TiSc4Sb5 (space group I4/mmm), (110) slab, 11.5 Å thin film by DFT (r2SCAN) => surface energy σ 0.5 J/m2